ordered Pb₂Zn₀.₅Cd₀.₅SnTe₄ (I4/mmm, no. 139) by DFT-HSE06 (remark: doubtful) => DOS within ~0.4 eV of E_F 0.174 states/eV per atom
TaFePd14 (P4/mmm) by TM => DOS within ~0.4 eV of E_F 0.983 states/eV per atom, spin polarization P close to the Fermi level -11.08 %, largest local spin magnetic moment μ_spin 3.298 μB
MgScY₂ (P4mm, no. 99) by DFT (LDA) => DOS within ~0.4 eV of E_F 1.456 states/eV per atom
AlCuIrRu (P4mm, no. 99), Ag-on-Cu substitution, 1 in 8 by DFT-HSE06 => DOS within ~0.4 eV of E_F 0.492 states/eV per atom
RhPd4 (R-3m), neutral Pd vacancy (next to 9 Pd and 3 Rh), 35-atom cell by DFT-r2SCAN => DOS within ~0.4 eV of E_F 1.589 states/eV per atom
Mo₃S₄Se₄V (Imm2, no. 44), W-on-Mo substitution (next to 4 S and 2 Se), 1 in 6 by DFT-r2SCAN => DOS within ~0.4 eV of E_F 0.285 states/eV per atom
MoSe₁₀Ta₃V (R3m, no. 160), neutral Se-site vacancy (site 2 of 10), 45-atom cell by DFT (LDA) => DOS within ~0.4 eV of E_F 0.575 states/eV per atom, spin polarization P close to the Fermi level 4.00 %, total spin moment per cell 1.468 μB, largest local spin magnetic moment μ_spin 0.537 μB
AsGaInN (Cm, no. 8) by r2SCAN+D4 => DOS within ~0.4 eV of E_F 0.106 states/eV per atom
Ge₇Nb₁₀ (P-31m, no. 162) by DFT-HSE06 => DOS within ~0.4 eV of E_F 0.413 states/eV per atom
GaRu₄Y₄ (C2/m, no. 12) by mBEEF => DOS within ~0.4 eV of E_F 0.760 states/eV per atom
A15 Nb₃Pt by LDA+U+SOC => DOS within ~0.4 eV of E_F 1.089 states/eV per atom
fluorite-type PtSn₂, Zr-on-Sn substitution, 1 in 16 by DFT-r2SCAN => DOS within ~0.4 eV of E_F 0.337 states/eV per atom